DFT results

[r²SCAN] ZrTa2C3 [C2/m]: heat of formation = -0.83 eV atom⁻¹